Calculated properties

ScInAlGaN4 (Cm) by PET-OMat-S (machine-learned potential) => average volume per atom 10.9 A^3/atom
HfZrSb (C2/c) by MACE-MPA-0 (machine-learned potential) => K_0 118 GPa
K2CaCdSb2 (P-4m2) by PET-MAD-S 1.6 (machine-learned potential) => average volume per atom 34.7 A^3/atom
Ga3BAsBi3 (Cm) by r2SCAN => average volume per atom 26.4 A^3/atom
Lu2SbTe (R3m), on the lattice of Y2SbTe by vdW-DF-cx => near-Fermi-level density of states (DOS, window half-width ≈ 0.2 eV) 0.596 states/eV per atom, avg. Fermi velocity v_F 3.563 10⁵ m/s
Nb2TiSnS8 (P-1), uniaxial [001] strain of +3% by mTASK => near-Fermi-level density of states (DOS, window half-width ≈ 0.4 eV) 0.377 states/eV per atom
ScIn2AlO6 (C2/m) by HSE06 => effective mass of electrons 0.33 m₀
SrPd2SiSb (I4mm) by r2SCAN+SOC => average volume per atom 20.9 A^3/atom